Computed values

A neutral Ge-on-Te antisite (site 1 of 5) in Ge8S3Te5 (Pm) (32-atom cell) was studied in HSE06 hybrid DFT, where its computed HOMO-LUMO energy gap ΔE_HL equals 0.000 eV.